DFT results

crystal, system, method, remark, "NH binding energy (positive = bound) vs. the free radical, charge state 0 before and after [eV]", energy gained on binding a free NH radical with the Fermi level at the bottom of the amorphous InGaZnO₄ conduction band [eV]
near-interface O vacancy with incorporated NH in model 2 of the a-SiO₂/a-InGaZnO₄ stack, at a depth of 3.2 Å in amorphous InGaZnO₄ from interface 1, HISS, one site in one model; the passivant doesn't stay bonded at the defect; not checked against measurements, 5.31, 5.31